Calculated properties

MoCu4Al3 intermetallic in P4/mmm, on the lattice of MoRu4Al3
functional: r²SCAN+rVV10
total magnetic moment per atom: 0.2 μB per atom

Ga4AlP5 in Imm2
functional: DFT (r2SCAN)
average high-frequency dielectric constant: 8.922
long-wavelength refractive index n_∞ averaged over polarisation directions: 2.987